{"compound": "amorphous oxide with a metal composition of In:Ga:Zn = 1:1:2", "system": "In atom (bonded to 5 O; 2.65 Å from the defect) at interstitial H (charge +1; as a hydroxyl; nearest metals Zn at 2.3 Å, In at 2.6 Å, In at 2.8 Å, Ga at 2.8 Å and Zn at 3.3 Å)", "method": "LAK on r²SCAN geometries", "remark": "such values missed their lab check, which had only other elements; a learned potential made the glass", "¹¹⁵In C_Q [MHz]": 227}
{"compound": "InGaZnO₄ (amorphous, low density, 5.24 g/cm³)", "system": "In atom (bonded to 5 O; 3.12 Å from the defect) at interstitial H (charge -1; as a hydroxyl; nearest metals Ga at 2.5 Å, In at 2.6 Å, Zn at 2.8 Å, In at 3.0 Å and In at 3.1 Å)", "method": "HSE06 on r²SCAN geometries", "remark": "such values missed their lab check, which had only other elements; a learned potential made the glass; metals trap two of the electrons, and in HSE06 such forms are almost never as stable as charge +1", "¹¹⁵In C_Q [MHz]": -118}
{"compound": "amorphous oxide with a metal composition of In:Ga:Zn = 10:1:1", "system": "In atom (bonded to 6 O; to 5 O without the defect; 3.85 Å from the defect) at an O vacancy holding one H (charge -1; as H on metal; the missing O was bonded to 3 In; nearest metals In at 2.1 Å, In at 2.2 Å, In at 2.3 Å, In at 2.6 Å and In at 3.6 Å)", "method": "r2SCAN", "remark": "such values missed their lab check, which had only other elements; a learned potential made the glass; it may ionize in a larger cell; metals trap two of the electrons, and in HSE06 such forms are almost never as stable as charge +1", "¹¹⁵In C_Q [MHz]": 194, "η (EFG)": 0.63}
{"compound": "amorphous In-Ga oxide (In:Ga = 3:1)", "system": "In atom (neighbours O at 2.12, 2.12, 2.14, 2.16, 2.29 and 2.36 Å; nearest metal Ga at 3.05 Å; 3.98 Å from the defect) at an O vacancy (charge +2; the missing O was bonded to 2 In and 2 Ga; nearest metals In at 2.2 Å, Ga at 2.4 Å, In at 2.5 Å, Ga at 2.6 Å and Ga at 3.4 Å)", "method": "HSE06 on r²SCAN geometries", "remark": "such values missed their lab check, which had only other elements; a learned potential made the glass; includes a lasting rearrangement of the glass", "¹¹⁵In C_Q [MHz]": -173, "η (EFG)": 0.88}
{"compound": "amorphous oxide with a metal composition of In:Ga:Zn = 2:1:1", "system": "In atom (bonded to 5 O; 2.83 Å from the defect) at interstitial H (charge +1; as a hydroxyl; nearest metals Zn at 2.2 Å, Ga at 2.4 Å, Zn at 2.4 Å, In at 2.6 Å and In at 2.8 Å)", "method": "LAK on r²SCAN geometries", "remark": "such values missed their lab check, which had only other elements; a learned potential made the glass", "¹¹⁵In C_Q [MHz]": -175}
{"compound": "amorphous oxide with a metal composition of In:Ga:Zn = 1:3:6", "system": "In atom (bonded to 6 O at 2.03 to 2.50 Å), pristine structure from quench run 4", "method": "LAK on r²SCAN geometries", "remark": "such values missed their lab check, which had only other elements; a learned potential made the glass", "¹¹⁵In C_Q [MHz]": -375}
{"compound": "amorphous oxide with a metal composition of In:Ga:Zn = 3:1:2", "system": "In atom (with a share of the trapped electrons; neighbours O at 2.13, 2.14 and 2.26 Å; nearest metal Zn at 2.57 Å; 2.4 Å from the defect) at interstitial H (charge -1; as a hydroxyl; nearest metals In at 2.4 Å, In at 2.5 Å, Ga at 2.6 Å, Zn at 2.7 Å and Zn at 2.8 Å)", "method": "LAK on r²SCAN geometries", "remark": "such values missed their lab check, which had only other elements; a learned potential made the glass; metals trap two of the electrons, and in HSE06 such forms are almost never as stable as charge +1", "¹¹⁵In C_Q [MHz]": -419, "η (EFG)": 0.52}
{"compound": "amorphous In-Ga-Zn oxide (In:Ga:Zn = 1:3:2)", "system": "In atom (bonded to 6 O; 3.51 Å from the defect) at an O vacancy (charge 0; the missing O was bonded to 1 In and 2 Ga; nearest metals Ga at 1.5 Å, Ga at 1.6 Å, In at 2.7 Å, Zn at 3.3 Å and In at 3.5 Å)", "method": "HSE06 on r²SCAN geometries", "remark": "such values missed their lab check, which had only other elements; a learned potential made the glass", "¹¹⁵In C_Q [MHz]": 98}